When the neutral point defect V$_{\mathrm{Zn}}$ in Sc$_{4}$AgCu$_{2}$Zn (space group R-3m, rhombohedral) (32-atom cell, from the pure elements) is calculated with DFT-HSE06 (remark: doubtful: it includes the strain energy of another functional's geometry), the formation energy is 1.48 eV.
We ran DFT (LDA) on Y$_{2}$Pd$_{5}$Si$_{2}$ (space group P4/mmm, tetragonal) and found that its volume is 16.2 Å³ per atom.
When a neutral Pt vacancy (next to 3 S and 3 Se) in SnPt3S4Se4 (space group Cm) (36-atom cell, from the pure elements) is calculated with r2SCAN+D3(BJ) (remark: doubtful: it includes the strain energy of another functional's geometry), the formation energy is 3.46 eV.
When the point defect Ge$_{\mathrm{Sn}}$ (6-fold site) in CaSn$_{2}$O$_{4}$ (space group Imma, orthorhombic) (1 in 8) is calculated with DFT (LDA) (remark: doubtful: it includes the strain energy of another functional's geometry), the substitution energy is -0.04 eV.
When the (110) surface of NiBiO$_{4}$ (space group I4$_{1}$md, tetragonal) (7.1 Å film) is calculated with DFT-r2SCAN, the electron affinity is 6.46 eV.
We ran DFT-r2SCAN on the point defect Pd$_{\mathrm{Cu}}$ in GeCu$_{2}$O$_{4}$ (space group Fddd, orthorhombic) (1 in 8) and found that its net spin moment of the cell is 1 μB and its largest spin moment on one atom is 0.690 μB.
When NaLi2Ca6N3Se3 (space group C2/m) is calculated with PET-OMAD-S (machine-learned potential), the formation energy is -1.23 eV per atom.
We ran DFT-PBEsol on Hf2BC3 (space group Imm2) and found that its formation energy is -0.19 eV per atom.
We ran DFT-PBEsol on the (100) surface of CsAlTe2 (space group I4/mcm) (9.0 Å film) and found that its surface energy is 0.18 J/m².
When ScIn$_{2}$CrO$_{6}$ (space group R3, rhombohedral) is calculated with AM05, the volume is 11.6 Å³ per atom.
When Zn$_{4}$SiGe$_{3}$O$_{12}$ (space group P-1, triclinic) is calculated with DFT-PBEsol, the volume is 9.1 Å³ per atom.
When AgBi$_{3}$Te$_{4}$ (space group I4/mmm, tetragonal) is calculated with HISS, the volume is 31.4 Å³ per atom.
When a sheet of GeTiTe3 (space group R-3) (1 layer) is calculated with rVV10, the mean distance to the nearest neighbour is 2.659 Å, the height between the outermost atoms is 3.667 Å and the lattice constant a is 6.972 Å.
When Ga$_{5}$AlP$_{6}$ (space group Pmm2, orthorhombic) is calculated with DFT-r2SCAN, the lattice constant a is 3.859 Å, the lattice constant b is 11.58 Å and the lattice constant c is 5.452 Å.
We ran DFT-HSE06 on a sheet of TiMn2S6 (space group C2/m) (2 layers) and found that its net magnetic moment is 0.67 μB per atom.
We ran DFT-r2SCAN on the (100) surface of In2Ga2AlSb5 (space group I-4m2) (4.4 Å film) and found that its surface energy is 0.43 J/m².